Calculated properties

r²SCAN gives the (010) surface plane of monoclinic ScY5N6 [C2/m, monoclinic] (t_film = 15.3 Å) an electron affinity χ of 2.17 eV.

HISS predicts that the (11-20) surface of MgCd2HgTe4 [R3m] (11.5 Å film) has an electron affinity χ of 3.79 eV.

r²SCAN gives the (11-20) surface of YScCSe [P63mc] (5.4 Å film) an electron affinity χ of 3.23 eV.

r²SCAN gives the (110) surface plane of orthorhombic CrCoO4 [Cmcm, orthorhombic] (t_film = 13.4 Å) (remark: doubtful: the cell isn't fully relaxed) an electron affinity χ of 4.51 eV.

LDA gives a neutral zirconium vacancy (next to 4 S and 2 Se) in a sheet of Zr3S2Se4 (27 atoms per supercell) (remark: doubtful) an electron affinity χ of 5.04 eV.

r²SCAN gives the (110) surface plane of tetragonal Al2SbBi [I-42d, tetragonal] (t_film = 4.4 Å) an electron affinity χ of 3.56 eV.

vdW-DF3-opt1 gives the (100) surface plane of tetragonal MgSeO4 [I-4, tetragonal] (t_film = 10.8 Å) an electron affinity χ of 5.17 eV.

HLE16 predicts that the (100) surface plane of orthorhombic ordered Hg0.5Zn0.5Se [Pna21, orthorhombic] (t_film = 7.2 Å) has an electron affinity χ of 5.24 eV.

r²SCAN gives the (010) surface plane of monoclinic InCuMgTe3 [Cm, monoclinic] (t_film = 6.6 Å) an electron affinity χ of 3.99 eV.

HSE06+D3 gives an ultrathin sheet of monoclinic RhSeI [P21/m, monoclinic] (1L nanosheet) an electron affinity χ of 3.87 eV.

HSE06 gives a neutral selenium vacancy (site 2 of 2) in a sheet of Mo4S5Se2Te (36 atoms per supercell) (remark: doubtful) an electron affinity χ of 4.13 eV.

HSE12s gives neutral antisite tungsten on the molybdenum sublattice (site 1 of 2) in a sheet of ordered W0.6Mo0.4S2 (30 atoms per supercell) an electron affinity χ of 4.00 eV.

r²SCAN gives the (010) surface plane of monoclinic PdCsTe [C2/m, monoclinic] (t_film = 6.9 Å) an electron affinity χ of 3.18 eV.

PBEsol gives the (010) surface plane of monoclinic ScY2LaO6 [Cm, monoclinic] (t_film = 7.4 Å) an electron affinity χ of 1.39 eV.

r2SCAN+rVV10 predicts that the (010) surface of Cs2NiPo2 [Immm] (8.4 Å film) has an electron affinity χ of 2.66 eV.

vdW-DF-C09 gives the (100) surface of CdZnS2 [Pmn21] (7.9 Å film) an electron affinity χ of 3.86 eV.

PBEsol predicts that the (010) surface plane of monoclinic GaIn4PAs4 [Cm, monoclinic] (t_film = 8.4 Å) has an electron affinity χ of 4.00 eV.

WC predicts that the (11-20) surface plane of rhombohedral Zn3Mg2Se4Te [R3m, rhombohedral] (t_film = 4.1 Å) has an electron affinity χ of 3.01 eV.

PBEsol gives the (110) surface plane of cubic PdFr2H6 [Fm-3m, cubic] (t_film = 6.4 Å) an electron affinity χ of 1.35 eV.

LDA gives an ultrathin sheet of trigonal Na2H6PtO6 [P-3, trigonal] (1L nanosheet) an electron affinity χ of 1.97 eV.

PBEsol predicts that the (001) surface plane of monoclinic AlGa2InO6 [C2/c, monoclinic] (t_film = 10.4 Å) has an electron affinity χ of 5.17 eV.

rVV10 predicts that an ultrathin sheet of orthorhombic ZnSn2O3 [Pmmn, orthorhombic] (2-layer) has an electron affinity χ of 3.11 eV.

HSE06 predicts that the (010) surface plane of monoclinic ZnGePAs [Cc, monoclinic] (t_film = 3.9 Å) has an electron affinity χ of 4.18 eV.

HSE12s predicts that the (001) surface of Na2Cu2ZrS4 [C2/m] (13.0 Å film) has an electron affinity χ of 2.36 eV.

r²SCAN predicts that the (100) surface of Pb2OF2 [P42/nmc] (12.3 Å film) has an electron affinity χ of 2.91 eV.

HSE06 gives the (001) surface plane of monoclinic IrAsTe [P21/c, monoclinic] (t_film = 15.5 Å) an electron affinity χ of 4.48 eV.

r²SCAN gives the (010) surface plane of monoclinic ZnCd2S2Te [Cm, monoclinic] (t_film = 8.3 Å) an electron affinity χ of 3.77 eV.

r²SCAN gives the (11-20) surface plane of rhombohedral CaSrNI [R-3m, rhombohedral] (t_film = 7.7 Å) an electron affinity χ of 1.86 eV.

PBEsol predicts that the (100) surface plane of tetragonal VAuAg2S4 [I-42m, tetragonal] (t_film = 11.1 Å) has an electron affinity χ of 5.47 eV.

HSE06 predicts that the (100) surface plane of tetragonal ZnNa2SiSe4 [I-4, tetragonal] (t_film = 13.3 Å) has an electron affinity χ of 3.12 eV.

PBEsol gives the (010) surface of Pb3Sn2S2Te3 [Cm] (6.5 Å film) an electron affinity χ of 4.04 eV.

SG4 predicts that the (100) surface plane of tetragonal ZnLiFrPo2 [I-4m2, tetragonal] (t_film = 4.6 Å) has an electron affinity χ of 3.06 eV.